Computed values

The (010) surface plane of MgZr3Pt2PdIn2 (Amm2) (19.6 Å film) was studied in HSE06, where its vacuum work function equals 4.08 eV. Within PBEsol, the (110) surface plane of YZn4Ga2 (Cmmm) (7.7 Å film) is found to have a vacuum work function of 4.37 eV. Within r2SCAN, a (100) film of Pd2Au6Al (about 14 Å thick (on the ordered crystal's own axes), with Cu for the outermost Au) is found to have a vacuum work function of 4.74 eV. Within r2SCAN+SOC, the (110) surface of Mg3AgCu2 (P4/mmm) (8.8 Å film) is found to have a vacuum work function of 3.84 eV. The (010) surface plane of CoAsS (cobalt sulfarsenide) (Pmn21) (13.6 Å film) was studied in r2SCAN+SOC, where its vacuum work function equals 4.65 eV. The (101) surface of SrCa3Zn2 (P4/mmm) (14.3 Å film) was studied in r2SCAN+D3(BJ)-ATM, where its vacuum work function equals 3.02 eV. Within HSE06, the (100) surface plane of FePdNi4 (C2/m) (11.3 Å film) is found to have a vacuum work function of 4.25 eV. Within r2SCAN+SOC, the (100) surface plane of Sc2MoSi2 (P4/mbm) (13.3 Å film) is found to have a vacuum work function of 3.71 eV. Within HSE06, the (010) surface of TaVWSi6 (Fmm2) (4.0 Å film) is found to have a vacuum work function of 4.42 eV. Within r2SCAN, the (10-10) surface plane of Ta2RuFe3 (P63/mmc) (12.4 Å film) is found to have a vacuum work function of 4.35 eV. The (100) surface of Ni8SnAs2 (P-1) (4.1 Å film) was studied in MS-PBEl, where its vacuum work function equals 4.49 eV. Within BEEF-vdW, the (001) surface plane of Pd6NiIn5 (Immm) (19.4 Å film) is found to have a vacuum work function of 4.54 eV.